First-principles data

Compound; Symmetry; System; Theory; Remark; Result; expt.
trigonal ZrTi2N3; P-3m1, no. 164; (10-10) facet, 8.0 Å thick; DFT-PBE; -; E_vac − EF 4.02 eV; -
orthorhombic In2Sc2Se3Te3; Imm2, no. 44; -; PET-OMat-S (machine-learned potential); -; average volume per atom 29.6 Å³/atom; -
Ga4Se3S; -; neutral Se on the Ga site (site 4 of 4) in a sheet, 32-atom host supercell; DFT-r2SCAN; -; "total magnetization of the cell 1 μ_B; largest atomic spin magnetic moment 0.209 μ_B"; -
willemite-II Si3N4; -; -; DFT-PBEsol; -; "mean electronic dielectric constant ε∞ 4.732; n∞ (orientational average) 2.175; ne − no 0.000"; Si3N4 (amorphous): electronic permittivity 3.8, refractive index 2 (transparent range)
C15 CsBi2; -; neutral Cs vacancy, 24-atom host supercell, Cs-rich regime; DFT-r2SCAN; doubtful; defect formation energy 1.99 eV; -
Al3PAsSb; P3m1; (11-20) surface, 4.1 Å film; HSE06+D3(BJ); -; valence band maximum below the vacuum level 6.03 eV; -
Hg2SSe; P3m1; (11-20) surface, 4.3 Å film; PBE+D4; doubtful: it includes the strain energy of another functional's geometry; surface energy σ 0.24 J/m²; -
1T-CrTe2; P-3m1, no. 164; 2D sheet, 1L; vdW-DF-C09; -; E_vac − EF 5.20 eV; -
NiAs-type TiS; -; (10-10) facet, 11.1 Å thick; DFT-PBE; doubtful: it includes the strain energy of another functional's geometry; surface energy σ 1.10 J/m²; -
tetragonal GaAl4As5; I-4, no. 82; (100) facet, 9.0 Å thick; MACE-MPA-0+D3(BJ) (machine-learned potential); -; surface energy σ 1.33 J/m²; -
monoclinic TaSnSe4; P2/m, no. 10; 2D sheet, 3L; DFT (LDA); -; E_vac − EF 5.59 eV; -
PdCoO2 delafossite; -; (11-20) facet, 4.2 Å thick; PET-MAD-S 1.6 (machine-learned potential); -; surface energy σ 2.01 J/m²; -
rhombohedral Mg2NiZnSn2; R3m, no. 160; (11-20) facet, 8.7 Å thick; DFT (LDA); -; near-Fermi-level density of states (DOS, window half-width ≈ 0.2 eV) 0.504 states/eV per atom; -
rhombohedral Al4C3; R-3m; neutral C-on-Al antisite (4-fold site), under -1.5% of biaxial strain in the (0001) plane, 28-atom cell, C-rich; TPSS; doubtful: it includes the strain energy of another functional's geometry; defect formation energy 4.69 eV; -
orthorhombic In3Al2As2Sb3; Imm2, no. 44; -; PET-MAD-S 1.6 (machine-learned potential); -; lowest optical phonon frequency at Γ (imaginary shown as negative) 36.71 cm⁻¹; -
monoclinic GeSi2N4; P21/m, no. 11; (010) facet, 4.4 Å thick; DFT (LDA); -; valence band maximum below the vacuum level 6.27 eV; -
Zr2InC MAX phase; P63/mmc; -; SevenNet-l3i5 (machine-learned potential); -; enthalpy of formation -0.73 eV atom⁻¹; -
As4Se3S3; -; 2D sheet; DFT-PBE; -; computed bandgap 1.96 eV; -
orthorhombic K4Ag2AsP; Amm2, no. 38; -; DFT-PBE; -; "polycrystalline longitudinal sound velocity 3.251 km/s; aggregate shear-wave velocity VS 1.780 km/s; Debye characteristic temperature from elastic data 190.1 K"; -
orthorhombic Pd2Ga; Pnma, no. 62; (010) facet, 6.2 Å thick; PET-OMat-S (machine-learned potential); -; surface energy σ 1.32 J/m²; -
antifluorite Ir2P; -; -; DFT-PBE; -; "a 5.588 Å; crystal density 15.81 g cm⁻³; average nearest-neighbor distance 2.420 Å; minimum distance between any two atoms 2.420 Å"; a = 5.546 Å (cubic), density 16.163 g/cm³ (x-ray)
cubic YAu4Ag; F-43m, no. 216; neutral Ag on the Y site, vs. pure elements, 24 atoms/cell; DFT-PBEsol; -; defect formation energy 3.01 eV; -
hexagonal Co2Al5; P63/mmc, no. 194; Si incorporated on the Al sublattice (next to 10 Al and 3 Co), 1/20 substitution; MACE-MPA-0 (machine-learned potential); -; substitutional energy 0.34 eV; -
rhombohedral MgZnTe2; R3m, no. 160; In incorporated on the Zn sublattice, 1/7 substitution; DFT-PBEsol; -; "a 4.467 Å; c-axis lattice parameter 21.84 Å; average distance from the impurity site to the 4 nearest atoms 2.955 Å; change in average atomic volume 2.719 %"; -
wurtzite BP; P63mc, no. 186; (11-20) facet, 14.4 Å thick; DFT-PBEsol; doubtful: it includes the strain energy of another functional's geometry; surface energy σ 1.82 J/m²; -
orthorhombic RhNi4; Immm, no. 71; -; DFT-PBEsol; -; "near-Fermi-level density of states (DOS, window half-width ≈ 0.4 eV) 1.526 states/eV per atom; spin polarization near the Fermi level -41.81 %; largest atomic spin magnetic moment 0.674 μ_B"; -
Ni; -; (0001) film, about 12 Å thick, with Cu for the outermost Ni; DFT-r2SCAN; -; magnetic moment 0.45 μB/atom; -
rhombohedral InAlNSb; R3m, no. 160; neutral N vacancy, vs. pure elements, 28 atoms/cell; DFT-PBEsol; doubtful: it includes the strain energy of another functional's geometry; defect formation energy 0.19 eV; -
tetragonal Al5PAs4; I-4m2, no. 119; (100) facet, 6.0 Å thick; DFT-HSE06; -; valence band maximum below the vacuum level 5.85 eV; -
orthorhombic CoNiGeSi; Pmm2, no. 25; (110) facet, 6.8 Å thick; DFT-PBE; -; surface energy σ 0.99 J/m²; -
cubic Mg3ZnO4; Pm-3m, no. 221; -; rigid-ion Morse (force field); -; average volume per atom 9.4 Å³/atom; -
WGeSi; I4mm; (110) surface, 9.2 Å film; rev-vdW-DF2; -; near-Fermi-level density of states (DOS, window half-width ≈ 0.2 eV) 0.569 states/eV per atom; -